First-principles data

transition-state theory on ωB97M-V//r²SCAN+rVV10 predicts that the reaction O-[C3H9Si]* + HfCl4 → O-HfCl3* + [C3H9Si]Cl at a full inhibitor layer of (dimethylamino)trimethylsilane (bound by SiMe3(NMe2) + H* → SiC3H9* + C2H7N; 3.1 per nm²), less one molecule per cell, on hydroxyl-covered (-111) face of monoclinic-phase HfO2 with 2.3 singly coordinated and 2.3 bridging OH species per nm² (supercell area 1.31 nm², p_gas = 10 Pa) (remark: not checked against measurements; the reference layer relaxed to a lower form; with estimated vibrations) has a base-10 logarithm of the per-site net rate in s⁻¹ at 150 °C, assuming no competing reactions of -5.6, a base-10 logarithm of the per-site net rate in s⁻¹ at 250 °C, assuming no competing reactions of -2.0 and a base-10 logarithm of the per-site net rate in s⁻¹ at 350 °C, assuming no competing reactions of 0.4.
r²SCAN+rVV10 gives the reaction Mn(iPr-amd)2 → Mn(iPr-amd)* + iPr-amd* (Mn(iPr-amd)2 = bis(N,N'-diisopropylacetamidinato)manganese) at a full inhibitor layer of aniline (bound by aniline → C6H6N* + ½ H2; 4.5 per nm²) on clean TiN (100) facet (surface cell area 1.78 nm²) (remark: not checked against measurements; a structure isn't fully relaxed; a surface atom is drawn up, over an unknown barrier; from a constrained structure, not a true saddle) a ΔETS (vs. separated reactants) of 6.71 eV, an energy barrier with respect to the adsorbed state of 7.43 eV and a TS energy on the inhibited surface relative to that on the uninhibited surface, each at its best site of 8.20 eV.